Computed values

formula; space group; functional; electric field gradient Vzz at V [×10²¹ V/m²]; (Vxx − Vyy)/Vzz at the V site; V quadrupolar coupling constant CQ (absolute value) [MHz]; highest zero-field quadrupole resonance frequency of the V nuclei [MHz]; electric field gradient Vzz at Te [×10²¹ V/m²]; (Vxx − Vyy)/Vzz at the Te site
V2Pd9Te; P4/mmm; r2SCAN; -2.84; 0.00; 3.58; 0.766; 4.53; 0.00